First-principles data

With rSCAN, we obtain for tetragonal MoSi [P4/nmm] a N(E) within ~0.2 eV of E$_F$ of 0.337 states/eV per atom and a mean carrier speed at the Fermi energy of 4.449 10⁵ m/s. Calculations on Li2CdSiSe2Te2 [Fmm2] with r²SCAN (remark: doubtful) yield a direction-averaged hole mass m$_h$ (harmonic mean) of 0.713 m₀. With GGA-PBEsol, we obtain for LaNi2Al3 [P6/mmm] an elastic tensor component C$_{33}$ of 195.0 GPa, an elastic tensor component C$_{44}$ of 71.67 GPa, a direction-averaged Drude plasma frequency of 4.787 eV, a Drude ħω_p (ab-plane component) of 4.687 eV, a Drude plasma energy ħω_p along the c axis of 4.982 eV and a direction-averaged resistivity scaling figure of merit (ρ$_{0λ}$) of 11.20 10⁻¹⁶ Ω m². With GGA-PBEsol, we obtain for antiperovskite Sr3SnO [Pm-3m] (-1.6% uniaxial strain along [001]) a volume per atom of 26.1 Å^3/atom. Calculations on monoclinic ZnSrNCl [Cm] with GGA-PBEsol yield an ε$_s$ of 15.6. Calculations on orthorhombic AlNi$_2$ [Cmc2$_1$] (external pressure of 5 GPa) with optB86b-vdW yield a N(E) within ~0.2 eV of E$_F$ of 0.721 states/eV per atom. With GGA-PBEsol, we obtain for InGaB2N4 [I-42m] a direction-averaged hole mass m$_h$ (harmonic mean) of 0.467 m₀, a G$_H$ of 139.9 GPa, an E$_{Hill}$ of 351.3 GPa, an elastic tensor component C$_{11}$ of 354.2 GPa and an elastic tensor component C$_{12}$ of 169.2 GPa. With MS2, we obtain for orthorhombic FeMnCo$_2$Sc$_2$Ge$_4$ [C222] (remark: not the ground state) a magnetic moment of 0.76 Bohr magnetons per atom.